Computed values

otherwise H-terminated Si(001)-(2×1), reaction AlCl3(g) → AlCl2* + Cl* (dissociative adsorption) at the two atoms of one dimer (bare Si and bare Si), calculated in a cell of 2.36 square nanometers; transition-state theory on HSE06-D3(BJ)//r2SCAN+rVV10 (remark: r2SCAN+rVV10 missed its lab check on barriers; the saddle may be that of another motion); log10 surface reaction rate constant (s⁻¹, from the adsorbed state, 400 °C) 11.4; log10 surface reaction rate constant (s⁻¹, from the adsorbed state, 600 °C) 11.6; log10 surface reaction rate constant (s⁻¹, from the adsorbed state, 800 °C) 11.8; log10 surface reaction rate constant (s⁻¹, from the adsorbed state, 1000 °C) 11.9
low-cristobalite SiO2(101) with 4.9 single silanol groups per square nanometre, reaction O-SiMe3* + NH3 → O-H* + SiMe3(NH2) (inhibitor's displacement; following O-H* + SiMe3(NMe2) → O-SiMe3* + HNMe2; the grafted Si is bonded to one O of the surface), cell cross-section 1.63 nm² parallel to the surface; transition-state theory on ωB97M-V//r2SCAN+rVV10 with a CCSD(T) cluster correction (remark: not checked against measurements; a higher saddle may lie on the way); log10 k_ads→TS (k in s⁻¹) at 300 °C -4.0; log10 k_ads→TS (k in s⁻¹) at 400 °C -1.7
Si(001)-(2×1)-H surface, reaction Si2H6(g) + H* → Si2H5* + H2(g) (exchange with a surface group; the molecule's Si atom gives one of its own H atoms to the leaving group, and takes the surface's) at a surface Ge atom next to Si, cell cross-section 2.36 nm² parallel to the surface; transition-state theory on r2SCAN+rVV10 (remark: not checked against measurements); log10 k_ads→TS (k in s⁻¹) at 800 °C 4.1